First-principles data

formula  space group  theory  remark  result
BaSrMgP2  Cm, #8  PET-MAD-S 1.6+D3(BJ) (machine-learned potential)  -  volume per atom 28.3 Å³/atom
SnZrSe4  I-4, #82  TASK  doubtful  harmonic average of the effective mass of holes over crystal directions 1.015 mₑ